W2GeSi3 (space group Cmmm) | DFT (PBEsol) | a-axis lattice constant: 4.574 Å | b: 7.916 Å | c: 9.143 Å | density: 10.52 g/cm^3 | average nearest-neighbor distance: 2.607 Å | shortest interatomic distance d_min: 2.593 Å
hexagonal NbSi2, (0001) surface plane, 6.6 Å thick | DFT-LDA | WF: 4.30 eV; vs experiment: NbSi2 (P6222): work function = 4.18 eV (298 K)
ordered Mg0.5Cd0.25Hg0.25Te (space group Cm), (010) surface plane, 11.7 Å thick | DFT (PBE) | specific surface energy: 0.23 J/m²
ordered Zr0.5Hf0.5Ge0.5Si0.5O4 (space group Pmmm) | AM05 (remark: doubtful: the cell and its end members may not have kept one structure) | formation energy referenced to the Pmmm phases of ZrGe2SiO8 and ZrHf2SiO8: 20.63 meV atom⁻¹
SnPtS4 (space group C2/m), freestanding sheet, 1L | HSE06@PBE | computed E_g (direct): 2.567 eV
PtIn2 (space group Fm-3m), (111) surface plane, 3.7 Å thick | DFT (PBEsol) | specific surface energy: 0.92 J/m²
TiGeSi (space group Fdd2), gallium incorporated on the silicon sublattice, 1-in-12 replacement | DFT (r2SCAN) | electronic DOS in a window of about ±0.4 eV centered on the Fermi energy: 0.353 states/eV per atom
sulvanite-type Cu3TaS4 | DFT (r2SCAN) (remark: doubtful: it includes the strain energy of another functional's geometry) | E_f: -0.74 eV per atom